Computed values

formula, symmetry, case, method, remark, result, measured
GdCo3Ga2, P6/mmm, "neutral Gd vacancy (6-fold site), 36-atom cell", PBEsol, -, average outward breathing displacement of the defect's nearest neighbours -0.018 Å; maximum host-atom displacement 0.030 Å, -
MgSc2Sn, P4/mmm, "neutral B interstitial, 32-atom cell", r²SCAN, -, maximum host-atom displacement 0.135 Å, -
NbCuSe2, P63mc, -, BEEF-vdW, -, density of states N(E) averaged over approximately EF ± 0.2 eV 0.067 states/eV per atom, -
Bi5SbS3Te6, -, "substitutional Se impurity at the Te site (site 2 of 6) in a sheet, 1 in every 12 substituted", PBEsol+D3(BJ), -, calculated largest spacing between adjacent energy levels near the Fermi level 0.759 eV; calculated HOMO-LUMO gap 0.759 eV, -
stannite Cu2ZnSnS4, -, "substitutional Hf impurity at the Sn site, 1 in every 4 substituted", HSE06, -, calculated largest spacing between adjacent energy levels near the Fermi level 1.503 eV; calculated HOMO-LUMO gap 1.503 eV, -
CsRb3RhO4, Cm, -, r²SCAN, -, magnetic moment 0.33 Bohr magnetons per atom, -
Te2Se, R3m, "two-dimensional structure, 2 layers thick", TASK, doubtful, electron affinity 5.11 eV, -
NpI3, P63/m, "(0001) surface, 9.1 Å thick film", HSE06, not the ground state; doubtful: it includes the strain energy of another functional's geometry, specific surface energy -0.05 J/m², -
Ga8Al3, C2/m, "(100) surface, 4.3 Å thick film", HSE06, -, calculated VBM–CBM gap 0.00 eV, -
Co2Si3, P-3m1, "(0001) surface, 18.5 Å thick film", PBEsol, -, magnetic moment 0.06 Bohr magnetons per atom, -
L21 NbCo2Al, -, -, PBEsol, -, cell parameter a 5.895 Å, a = 5.935 Å (298 K)
ZrTi4Pt, Cmmm, -, r²SCAN, -, crystallographic density Dx 7.543 g/cm^3; ⟨dNN⟩ 2.773 Å; cell parameter a 4.400 Å; b-axis length 14.02 Å; c 3.410 Å; mean Ti–neighbor distance (14 nearest neighbors) 3.015 Å, -
LaHg2Tl, Fm-3m, "neutral vacancy on the Tl sublattice, 32-atom supercell, referenced to the pure elements", r²SCAN, -, energy of formation 0.75 eV, -
GaAl2P3, P63mc, "substitutional Sb impurity at the P site (next to 4 Al), 1 in every 18 substituted", MN12-SX, -, calculated largest spacing between adjacent energy levels near the Fermi level 1.974 eV; calculated HOMO-LUMO gap 1.974 eV, -
ScHfTaO6, P42nm, -, r²SCAN, -, cell parameter a 4.789 Å; c 9.481 Å, -
LiCrSe2, R-3m, "(11-20) surface, 11.0 Å film", HSE06, -, magnetic moment 0.75 Bohr magnetons per atom, -